indium zinc oxide (amorphous, 1 In per 2 Zn), Zn atom (bonded to 4 O at 1.93 to 2.00 Å), quenched structure 3, no defects by r²SCAN (remark: such values missed their lab check; a learned potential made the glass) → ⁶⁷Zn quadrupole coupling constant (C_Q) 17.3 MHz, EFG asymmetry parameter η 0.38